We ran TM on Hf2TiSiGe (Cm, monoclinic) (remark: doubtful: it includes the strain energy of another functional's geometry) and found that its E_mix (ref. Hf2TiSi2 and Hf2TiGe2, both C2/m) is 0.666 meV atom⁻¹.
When TaPd3 (100) (Pmmn, orthorhombic) (4.5 Å slab) is calculated with r²SCAN, the E_surf is 1.88 J/m^2.
We ran r²SCAN on the (100) surface of Sr3SeTe2 (Immm) (9.1 Å film) and found that its E_surf is 0.67 J/m^2.
We ran r2SCAN+rVV10 on ScBiO3 (001) (P21/c, monoclinic) (11.3 Å slab) and found that its ionization potential is 5.69 eV.
We ran r²SCAN on CsKLaBiSe4 (P2/m, monoclinic) (remark: doubtful) and found that its hole effective mass m_h* harmonically averaged over directions is 0.790 m_0.
When MnGa12 (001) (Im-3, cubic) (7.5 Å slab) is calculated with PBEsol+DMFT, the largest local d moment surviving at long times in the paramagnet is 2.216 μB and the largest equal-time local magnetic moment of any d shell is 2.810 μB.
When TaMoSe3Te (Pmm2, orthorhombic) is calculated with HSE (remark: doubtful: the cell's symmetry or starting geometry may have kept it from a lower structure), the mean density of states in a window of roughly ±0.4 eV centred on E_F is 0.425 states/eV per atom.
When Mo2As3 (C2/m, monoclinic) is calculated with GGA-PBEsol, the atomic volume is 16.9 Å³ per atom.